DFT results

| crystal | space group | system | functional | result |
|---|---|---|---|---|
| V$_2$Sc | I4/mmm | (110) facet, 6.7-Å-thick slab | DFT-r2SCAN | avg. NN distance r$_{NN}$ 2.526 Å; extent of the slab's atomic coordinates along the surface normal 4.895 Å; minimum atomic pair distance r$_{min}$ 2.333 Å |
| Au$_3$Lu | - | (100)-oriented film, about 7 Å thick, with palladium in place of the outermost gold | DFT-r2SCAN | work function φ 4.08 eV |
| Al$_3$B$_3$N$_3$SbP$_2$ | P31m | - | GW (G₀W₀@PBEsol) | calculated band gap 1.42 eV |
| B11 TiAu | P4/nmm | Ca substituting for Ti, 1 in 16 | SOGGA | substitution energy 1.80 eV |